DFT results

| Formula | System | Method | Remark | Result |
|---|---|---|---|---|
| H-terminated Si(111) (one H per surface Si atom) | etch step (*Si)GeCl3 + HF(g) + H2O(g) → *SiH + GeCl3F(g) + H2O(g) (HF breaking the last Ge-Si back bond, with H2O as the proton's relay), 1.15 nm² cell | HSE06-D3(BJ)//r2SCAN+rVV10 | its k-points omit Γ, so the gap may be too wide | lowest unoccupied eigenvalue of the reacted slab, referenced to the vacuum level, with no gas-phase products present -3.45 eV |
| H-terminated Ge(111) (one H per surface Ge atom) | etch step (*Ge)3GeH + MeOH(g) → (*Ge)3Ge(OCH3) + H2(g) (MeOH replacing H), 1.25 nm² cell | r2SCAN+rVV10 | its k-points omit Γ, so the gap may be too wide | lowest unoccupied eigenvalue of the reacted slab, referenced to the vacuum level, with no gas-phase products present -3.18 eV |
| α-cristobalite SiO2(101) surface with 4.9 single silanol groups/nm² | reaction O-Al(iBu)2* + H → O-Al(iBu)* + isobutane (ligand's removal by a hydrogen atom; following O-H* + Al(iBu)3 → O-Al(iBu)2* + isobutane; the grafted Al is bonded to one O and one OH of the surface), 1.63 nm² cell | HSE06-D3(BJ)//r2SCAN+rVV10 | - | vacuum-aligned lowest empty level of the slab after reaction and purge of any gaseous product -2.11 eV |
| α-Al2O3(0001) hydroxylated to 15.3 bridging OH/nm² | reaction O-H* + GeMe4 → O-GeMe3* + CH4 (first ligand exchange), 1.37 nm² cell | HSE06-D3(BJ)//r2SCAN+rVV10 | - | vacuum-aligned lowest empty level of the slab after reaction and purge of any gaseous product -0.70 eV |
| (2×1) Si0.5Ge0.5(100) with one hydrogen atom chemisorbed on each atom of the surface dimers | etch step (*Ge)(*Si)Ge(OH)2 + H2O(g) + H2O(g) → (*Ge)Ge(OH)3 + *SiH + H2O(g) (H2O breaking the Ge-Si back bond, with a second H2O as the proton's relay; once the site has reacted with 1 H2O), at the Ge that starts bonded to O at 1.79, O at 1.80, Si at 2.40 and Ge at 2.44 Å, whose 2.40 Å bond breaks, 1.22 nm² cell | HSE06-D3(BJ)//r2SCAN+rVV10 | its k-points omit Γ, so the gap may be too wide; one random arrangement of the alloy | lowest unoccupied eigenvalue of the reacted slab, referenced to the vacuum level, with no gas-phase products present -3.27 eV |
| hydroxylated bixbyite In2O3(111), with 3.4 bridging OH per nm² | reaction O-InMe2* + N2O → O-InMe(OMe)* + N2 (oxidant's insertion; following O-H* + InMe3 → O-InMe2* + CH4; the grafted In is bonded to one O and one OH of the surface), 1.78 nm² cell | HSE06-D3(BJ)//r2SCAN+rVV10 | - | vacuum-aligned lowest empty level of the slab after reaction and purge of any gaseous product -3.97 eV |
| (0001) face of β-Si3N4 bearing 6.0 NH2 and 6.0 NH per 100 Å² | reaction N-SiH2(NHtBu)* + H → N-SiH(NHtBu)* + H2 (hydrogen abstraction by a radical; following N-H* + SiH2(NHtBu)2 → N-SiH2(NHtBu)* + tBuNH2; the grafted Si is bonded to one NH of the surface), 1.50 nm² cell | HSE06-D3(BJ)//r2SCAN+rVV10 | - | vacuum-aligned lowest empty level of the slab after reaction and purge of any gaseous product -1.66 eV |
| hydrogen-covered AlN(000-1) | reaction CH3(g) + H* → CH4(g) (abstraction by a radical) at a surface N atom, H on three top atoms in four, 1.00 nm² cell | r2SCAN+rVV10 | its k-points omit Γ, so the gap may be too wide | vacuum-aligned lowest empty level of the slab after reaction and purge of any gaseous product -3.88 eV |
| hydroxylated m-HfO2(-111) (2.3 terminal OH nm⁻², 2.3 bridging OH nm⁻²) | reaction O-GaMe2* + H2O → O-GaMe(OH)* + CH4 (co-reactant's ligand exchange; following O-H* + GaMe3 → O-GaMe2* + CH4; the grafted Ga is bonded to one O and one OH of the surface), 1.31 nm² cell | HSE06-D3(BJ)//r2SCAN+rVV10 | - | vacuum-aligned lowest empty level of the slab after reaction and purge of any gaseous product -1.42 eV |